DFT results

According to DFT (PBE), a (11-20) slab of ordered PbSe0.5Te0.5 (R-3m) (d_slab = 8.8 Å) has a conduction band minimum below the vacuum level of 3.8 eV.
According to DFT (PBE), a (100) slab of AuRbO2 (Cmcm) (d_slab = 9.4 Å) has a conduction band minimum below the vacuum level of 2.4 eV.
At the DFT (LDA) level, a (010) slab of Ga3AsN2 (Cmc21) (d_slab = 8.9 Å) shows a conduction band minimum below the vacuum level of 4.2 eV.
At the DFT (r2SCAN) level, the (100) surface of rutile SnO2 (P42/mnm) (4.8 Å film) shows a conduction band minimum below the vacuum level of 6.1 eV. When SnO2 (P42/mnm) is measured, the electron affinity is 4.8 eV.
At the DFT (r2SCAN) level, a sheet of MgSnGe2O4 (remark: doubtful) shows a conduction band minimum below the vacuum level of 2.6 eV.
According to DFT (r2SCAN), a two-dimensional crystal of boron arsenide (P-6m2) (4-layer slab) (remark: doubtful) has a conduction band minimum below the vacuum level of 4.5 eV.
According to HSE06@PBE, a (001) slab of moganite (silica) (C2/c) (d_slab = 13.7 Å) has a conduction band minimum below the vacuum level of 4.1 eV. Experimentally, SiO2 (phase not stated) has an electron affinity of 0.9 eV.
According to HSEsol, a two-dimensional crystal of SnSSe (P63mc) (2-layer slab) (remark: doubtful) has a conduction band minimum below the vacuum level of 5.5 eV.
According to DFT (PBEsol), a (110) slab of SnWS2Te2 (Imm2) (d_slab = 10.7 Å) has a conduction band minimum below the vacuum level of 4.8 eV.
At the WC level, a (11-20) slab of wurtzite indium phosphide (d_slab = 8.4 Å) shows a conduction band minimum below the vacuum level of 4.0 eV. Experiment gives InP (F-43m) an electron affinity of 4.4 eV (300 K).
According to DFT (r2SCAN), a (11-20) slab of Ga2InAsSb2 (P3m1) (d_slab = 8.8 Å) has a conduction band minimum below the vacuum level of 3.9 eV.
According to DFT (PBE), a (010) slab of NiCoF4 (Cmmm) (d_slab = 10.0 Å) has a conduction band minimum below the vacuum level of 5.9 eV.
At the RPBE level, a (0001) slab of beta-silicon nitride (d_slab = 5.8 Å) shows a conduction band minimum below the vacuum level of 3.7 eV. When Si3N4 (amorphous) is measured, the electron affinity is 2.1 eV.
According to HSE06@PBE, a (11-20) slab of AlGa2PAs2 (P3m1) (d_slab = 6.0 Å) has a conduction band minimum below the vacuum level of 4.6 eV.
At the HSE06@PBE level, a two-dimensional crystal of ordered SnSe1.25S0.75 (Cm) (2-layer slab) (remark: doubtful) shows a conduction band minimum below the vacuum level of 5.0 eV.
According to HSE06@PBE, a (010) slab of tantalum pentoxide (Pmmn) (d_slab = 19.7 Å) has a conduction band minimum below the vacuum level of 3.9 eV. Measurements on Ta2O5 (phase not stated) find an electron affinity of 3.3 eV.
According to rev-vdW-DF2, the (11-20) surface of LiAlS2 (P3m1) (11.3 Å film) has a conduction band minimum below the vacuum level of 3.8 eV.
According to DFT (PBEsol), a two-dimensional crystal of PdPtSe2S2 (Pc) (2-layer slab) has a conduction band minimum below the vacuum level of 4.6 eV.
According to DFT (PBE), a (11-20) slab of alpha-germanium telluride (R3m) (d_slab = 8.4 Å) has a conduction band minimum below the vacuum level of 4.1 eV. In the lab, GeTe (R3m) shows an electron affinity of 4.2 eV (2e+20 carriers per cm³, from Al-Al2O3-GeTe junction, tunnelling).
According to r²SCAN+D3(BJ), a two-dimensional crystal of Bi3SbTe6 (Cm) (1-layer) has a conduction band minimum below the vacuum level of 4.3 eV.
According to DFT (LDA), a two-dimensional crystal of Bi2Sb4Se3Te6 (C2/m) (1-layer) has a conduction band minimum below the vacuum level of 4.4 eV.
At the DFT (r2SCAN) level, a two-dimensional crystal of ordered W0.5Mo0.5O3 (Pm) (1-layer) (remark: doubtful) shows a conduction band minimum below the vacuum level of 7.0 eV.
At the HSE06+D3(BJ) level, a two-dimensional crystal of ordered In0.5Ga0.5Se (P3m1) (2-layer slab) shows a conduction band minimum below the vacuum level of 4.3 eV.
At the vdW-DF level, a two-dimensional crystal of PtSnS4 (C2/m) (1-layer) shows a conduction band minimum below the vacuum level of 5.2 eV.